crystal & system & theory & remark & transition level (2+/0) above E$_v$ [eV] & d(E$_T$ − E$_V$)/dp, +2/0 level [meV/GPa] & pressure coefficient of the energy separation from the (+2/0) level up to the CBM [meV/GPa] \\
\hline
zinc-blende ZnSe & zinc-site indium adjacent to selenium-site chlorine ($\mathrm{In_{Zn}}$–$\mathrm{Cl_{Se}}$), lowest formation energy configuration for each q & DFT-HSE06 & the pair may not be bound; not checked against measurements & 1.65 & -34 & 106 \\